DFT results

| Compound | Symmetry | Case | experiment | Method | Remark | CBM effective mass [mₑ] |
|---|---|---|---|---|---|---|
| 4H-silicon carbide | P63mc | +2.4% shear strain between [1-100] and [0001] | unstrained SiC (4H, P63mc): electron mass 0.36 m_e (conductivity) | r²SCAN | doubtful | 0.35 |
| B8 barium oxide | - | at 12 GPa | BaO (phase not stated) at ambient pressure: electron mass 0.59 m_e (600 K, Hall mobility) | GLLB-SC | - | 0.49 |
| RbKC2O2 | Cmcm | +3% uniaxial strain along [010] | - | r²SCAN | - | 0.65 |
| TlI-type tin monosulfide | - | +2% biaxial strain in the (010) plane, other dimensions held | unstrained SnS (Pnma): electron mass 0.45 m_e (density-of-states, approximate) | optB88-vdW | - | 0.24 |
| HfZrPdS6 | P1 | -2% biaxial strain in the (010) plane | - | rev-vdW-DF2 | - | 0.48 |
| SrMgYTaO6 | F-43m | on the lattice of BaMgYTaO6 | - | MS2 | - | 0.95 |
| ScGa2AlN4 | Pm | +4.5% shear strain between [100] and [010] | - | PBEsol | - | 0.28 |
| fergusonite LuNbO4 | C2/c | - | - | r²SCAN+SOC | - | 1.80 |
| C3Se8 | P-1 | at 1 GPa | - | PBEsol+D3 | - | 1.38 |
| Zr2Pt2GaBi | I-42d | - | - | r²SCAN+D3(BJ)-ATM | - | 0.84 |
| Pb2HgS2Cl2 | C2/m | - | - | rev-vdW-DF2 | - | 0.52 |
| LiSr2AuO4 | P4/mmm | - | - | r²SCAN | - | 1.09 |
| Mg3ZnHg2S4Se2 | P1 | - | - | AM05 | - | 0.18 |
| C3H5AuClN | P21/m | at 8 GPa | - | HSE06+D3 | - | 1.45 |
| GaAlAs2 | P3m1 | on the lattice of GaAlP2 | - | PBEsol | doubtful | 0.27 |
| C2H3InClN | P21/m | at 0.5 GPa | - | r²SCAN+D3(BJ) | - | 0.13 |